First-principles data

Q: What does HSE06 give for the (P$_{Si}$ + B$_{Si}$) complex in beta-silicon nitride (ground-state configuration in each charge state) (remark: the pair may not be bound; its two charges lie on unlike sites or axes; not checked against measurements)?
A: The charge-state transition level (0/2−) referenced to the VBM is 4.42 eV, the pressure derivative of the (0/-2) level position above the valence-band maximum is 17 meV/GPa and the pressure coefficient of the depth of the (0/-2) charge transition level below the conduction band edge is -4 meV/GPa.

Task: estimate the HSE06 result for the point defect Al$_{La}$ in A-lanthana (net magnetization 1 μB (q = +1), 0 μB (q = 0)) (remark: the host itself traps this carrier about as well).
Answer: charge-state transition level (+/0) referenced to the VBM 0.70 eV and charge-state transition level (+/0) under the CBM 4.54 eV

Q: What does r²SCAN+rVV10 give for O2 on S's site in free-standing monolayer 1T-HfS2 (remark: the same atoms are lower as another defect; such values missed their lab check)?
A: The charge-state transition level (2+/0) referenced to the VBM is -0.36 eV, the charge-state transition level (2+/0) under the CBM is 1.99 eV and the ε(+2/0) vs. vacuum is -7.07 eV.

Task: estimate the DD-RSH-CAM result for the point defect As$_{Zr}$ in HZO in P2$_{1}$ (ordered alloy) (remark: this method missed its lab check).
Answer: charge-state transition level (+/−) referenced to the VBM 3.27 eV and charge-state transition level (+/−) under the CBM 3.48 eV

Task: estimate the HISS result for a vacancy of In next to a vacancy of O in InGaZnO4 in P2/m (with its cations ordered, on the In site with 6 O neighbours at a mean 2.19 Å and the O site with 3 In + 1 Zn neighbours at a mean 2.12 Å, net spin 1 μB at charge 0 and 0 μB at charge -1) (remark: this method missed its lab check).
Answer: charge-state transition level (0/−) referenced to the VBM 1.70 eV and charge-state transition level (0/−) under the CBM 2.35 eV

Q: What does r2SCAN give for the point defect Vac$_{Zr}$ in monoclinic zirconium dioxide in P2$_{1}$/c (net magnetization 0 μB (q = 0), 1 μB (q = -1)) (remark: this method missed its lab check)?
A: The charge-state transition level (0/−) referenced to the VBM is 1.12 eV and the charge-state transition level (0/−) under the CBM is 3.03 eV.

Task: estimate the HISS result for In on Hf's site next to a vacancy of O in monoclinic HfO2 in P21/c (on the O site with 3 Hf neighbours at a mean 2.08 Å, net spin 1 μB at charge 0 and 0 μB at charge -1) (remark: one charge is never the lowest (negative U); this method missed its lab check).
Answer: charge-state transition level (0/−) referenced to the VBM 3.96 eV and charge-state transition level (0/−) under the CBM 2.61 eV

Q: What does DD-RSH-CAM give for the point defect Y$_{Si}$ in 4H-silicon carbide (site 2a, first coordination shell 4 × C, average site–C distance 1.88 Å) (remark: this method missed its lab check)?
A: The charge-state transition level (+/0) referenced to the VBM is 0.34 eV, the charge-state transition level (+/0) under the CBM is 3.00 eV, the charge-state transition level (0/−) referenced to the VBM is 0.97 eV and the charge-state transition level (0/−) under the CBM is 2.37 eV.